First-principles data

Ga2 Mn1 O1 S3 [P1] | DFT (r2SCAN) (remark: doubtful) | directional harmonic mean hole mass ⟨1/m_h*⟩⁻¹: 1.284 m_0
Al1 Ga1 N6 Sc4 [Amm2] | DFT (r2SCAN) | directional harmonic mean hole mass ⟨1/m_h*⟩⁻¹: 0.348 m_0
Al1 As3 B3 Sb1 [Pm] | DFT (LDA) | directional harmonic mean hole mass ⟨1/m_h*⟩⁻¹: 0.275 m_0
Sr2CdH6 [Fm-3m] | DFT (r2SCAN) | directional harmonic mean hole mass ⟨1/m_h*⟩⁻¹: 0.316 m_0
Pb2 Pt3 Si1 Ti3 [P3m1] | DFT (PBEsol) | directional harmonic mean hole mass ⟨1/m_h*⟩⁻¹: 0.692 m_0 | modulus of rigidity (Hill average): 53.74 GPa | Young's modulus E in the Hill approximation: 143.6 GPa | elastic constant C11: 223.8 GPa | elastic constant C12: 110.7 GPa
Br2 I1 In1 [P63/mmc] | MVS | directional harmonic mean hole mass ⟨1/m_h*⟩⁻¹: 1.351 m_0
Ag2 Cd1 S4 Ti1 [I-4] | DFT (PBEsol) | directional harmonic mean hole mass ⟨1/m_h*⟩⁻¹: 0.865 m_0 | modulus of rigidity (Hill average): 11.82 GPa | Young's modulus E in the Hill approximation: 33.48 GPa | elastic constant C11: 79.55 GPa | elastic constant C12: 61.05 GPa
Br2 I2 In2 K1 Na1 [P2/m] | DFT (PBEsol) | directional harmonic mean hole mass ⟨1/m_h*⟩⁻¹: 0.811 m_0 | modulus of rigidity (Hill average): 6.82 GPa | Young's modulus E in the Hill approximation: 18.06 GPa | max. Γ phonon freq. (computed cell): 148.7 cm-1 | polycrystalline Poisson's ratio ν (Hill average): 0.324 | longitudinal sound velocity v_l (polycrystalline): 2.546 km/s